{"compound": "underdense amorphous InGaZnO4 of density 5.24 g/cm³", "system": "Zn atom (neighbours O at 1.89, 1.90, 1.98 and 2.25 Å; nearest metal Ga at 2.70 Å; 4.62 Å from the defect) at an O vacancy (charge +1; the missing O was bonded to 1 In, 1 Ga and 1 Zn; nearest metals Ga at 1.5 Å, Zn at 2.0 Å, In at 2.4 Å, Zn at 3.0 Å and In at 3.6 Å)", "method": "LAK on r2SCAN geometries", "remark": "a learned potential made the glass; this form is never the stable one in HSE06", "net s spin on the atom (in its PAW sphere) [electrons]": 0.005, "net p spin on the atom (in its PAW sphere) [electrons]": 0.005, "net d spin on the atom (in its PAW sphere) [electrons]": 0.002}
{"compound": "amorphous oxide of Ga and Zn in the atomic ratio 1:2", "system": "Zn atom (neighbours O at 1.92, 1.93 and 1.93 Å; nearest metal Zn at 2.91 Å; 2.05 Å from the defect) at an O vacancy (charge +1; the missing O was bonded to 4 Zn; nearest metals Zn at 1.8 Å, Zn at 2.0 Å, Zn at 2.1 Å, Ga at 2.9 Å and Zn at 3.0 Å)", "method": "HSE06 on r2SCAN geometries", "remark": "a learned potential made the glass; this form is never the stable one in HSE06", "net s spin on the atom (in its PAW sphere) [electrons]": 0.013, "net p spin on the atom (in its PAW sphere) [electrons]": 0.016, "net d spin on the atom (in its PAW sphere) [electrons]": 0.005}
{"compound": "a-Ga2O3", "system": "H atom (neighbours Ga at 1.75 Å (which has 4 O); nearest O at 2.03 and 2.21 Å) at interstitial H (charge 0; as H on metal; nearest metals Ga at 1.8 Å, Ga at 2.2 Å, Ga at 2.6 Å, Ga at 2.8 Å and Ga at 3.4 Å)", "method": "r²SCAN", "remark": "a learned potential made the glass; this form is never the stable one in HSE06", "net s spin on the atom (in its PAW sphere) [electrons]": 0.242}
{"compound": "amorphous oxide of In and Zn in the atomic ratio 1:1", "system": "Zn atom (neighbours O at 1.84, 1.89 and 2.01 Å; nearest metal Zn at 2.82 Å; 2.4 Å from the defect) at an O vacancy (charge +1; the missing O was bonded to 1 In and 3 Zn; nearest metals In at 1.7 Å, Zn at 2.2 Å, Zn at 2.4 Å, Zn at 2.9 Å and Zn at 3.3 Å)", "method": "HSE06 on r2SCAN geometries", "remark": "a learned potential made the glass; it may ionize in a larger cell; this form is never the stable one in HSE06", "net s spin on the atom (in its PAW sphere) [electrons]": 0.003, "net p spin on the atom (in its PAW sphere) [electrons]": 0.015, "net d spin on the atom (in its PAW sphere) [electrons]": 0.014}
{"compound": "amorphous mixed oxide of indium, gallium and zinc in the atomic proportions 1:2:1", "system": "Ga atom (neighbours O at 1.87, 1.90, 1.92, 2.01 and 2.02 Å; nearest metal Ga at 2.88 Å; 5.08 Å from the defect) at an O vacancy (charge +1; the missing O was bonded to 1 In, 2 Ga and 1 Zn; nearest metals Ga at 1.8 Å, In at 2.4 Å, Ga at 2.4 Å, Zn at 2.4 Å and Ga at 3.5 Å)", "method": "LAK on r2SCAN geometries", "remark": "a learned potential made the glass; this form is never the stable one in HSE06", "net s spin on the atom (in its PAW sphere) [electrons]": 0.003, "net p spin on the atom (in its PAW sphere) [electrons]": 0.002, "net d spin on the atom (in its PAW sphere) [electrons]": 0.001}
{"compound": "amorphous oxide of Ga and Zn in the atomic ratio 1:1", "system": "Zn atom (neighbours O at 1.92, 1.94 and 2.04 Å; H at 1.84 Å; nearest metal Ga at 2.89 Å; 1.84 Å from the defect) at an O vacancy holding one H (charge 0; as H on metal; the missing O was bonded to 2 Ga and 2 Zn; nearest metals Ga at 1.6 Å, Ga at 1.7 Å, Zn at 2.1 Å, Zn at 2.4 Å and Zn at 2.9 Å)", "method": "r²SCAN", "remark": "a learned potential made the glass; this form is never the stable one in HSE06", "net s spin on the atom (in its PAW sphere) [electrons]": 0.008, "net p spin on the atom (in its PAW sphere) [electrons]": 0.013, "net d spin on the atom (in its PAW sphere) [electrons]": 0.008}
{"compound": "amorphous mixed oxide of indium, gallium and zinc in the atomic proportions 2:1:1", "system": "O atom (neighbours In at 2.17 Å (which has 5 O), In at 2.22 Å (6 O), In at 2.27 Å (6 O), In at 2.28 Å (6 O); 4.55 Å from the defect) at an O vacancy holding one H (charge 0; as H on metal; the missing O was bonded to 1 In, 1 Ga and 1 Zn; nearest metals Zn at 2.0 Å, Ga at 2.2 Å, In at 2.2 Å, Ga at 3.0 Å and Zn at 3.5 Å)", "method": "HSE06 on r2SCAN geometries", "remark": "a learned potential made the glass; the structure isn't a minimum in HSE06; it may ionize in a larger cell; this form is never the stable one in HSE06", "net s spin on the atom (in its PAW sphere) [electrons]": 0.004, "net p spin on the atom (in its PAW sphere) [electrons]": 0.029}
{"compound": "amorphous mixed oxide of indium, gallium and zinc in the atomic proportions 1:1:2", "system": "In atom (neighbours O at 2.06, 2.10, 2.12, 2.27, 2.32 and 2.58 Å; nearest metal Zn at 2.97 Å; 3.65 Å from the defect) at interstitial H (charge 0; as H on metal; nearest metals Zn at 1.8 Å, Zn at 1.8 Å, Ga at 2.5 Å, Zn at 2.9 Å and Zn at 3.0 Å)", "method": "LAK on r2SCAN geometries", "remark": "a learned potential made the glass; the structure isn't a minimum in HSE06; this form is never the stable one in HSE06", "net s spin on the atom (in its PAW sphere) [electrons]": -0.001, "net p spin on the atom (in its PAW sphere) [electrons]": -0.001, "net d spin on the atom (in its PAW sphere) [electrons]": 0.000}